Calculated properties

Q: What does LDA give for a (10-10) slab of trigonal Ti4Al2CN (P-3m1, trigonal) (film 13.0 angstroms in thickness) (remark: doubtful: it includes the strain energy of another functional's geometry)?
A: The specific surface energy is 3.00 J m-2.

Task: estimate the MACE-MPA-0 (machine-learned potential) result for a (0 0 1) slab of orthorhombic cesium triiodide (Pnma, orthorhombic) (film 10.5 angstroms in thickness).
Answer: specific surface energy 0.07 J m-2

Q: What does PBE give for a (1 1 0) slab of cubic aluminum antimonide (F-43m, cubic) (film 17.6 angstroms in thickness)?
A: The specific surface energy is 0.55 J m-2.

Task: estimate the PBEsol result for the (111) surface of Co (Fm-3m) (6.0 Å film).
Answer: specific surface energy 2.52 J m-2
In experiments on Co (Fm-3m), the mean surface energy is 1.95 J/m² (solid at melting point).

Q: What does PBEsol give for the (11-20) surface of FeNiSi4 (R-3m) (3.8 Å film) (remark: doubtful: it includes the strain energy of another functional's geometry)?
A: The specific surface energy is 1.73 J m-2.

Task: estimate the PBEsol result for the (11-20) surface of β-MoB2 (R-3m) (4.5 Å film).
Answer: specific surface energy 3.34 J m-2

Task: estimate the PET-MAD-S 1.6 (machine-learned potential) result for a (0 0 1) slab of tetragonal scheelite bismuth vanadate (film 5.9 angstroms in thickness).
Answer: specific surface energy 0.39 J m-2

Task: estimate the EAM (force field) result for a (1 1 0) slab of cubic PdAu (Pm-3m, cubic) (film 11.4 angstroms in thickness).
Answer: specific surface energy 1.24 J m-2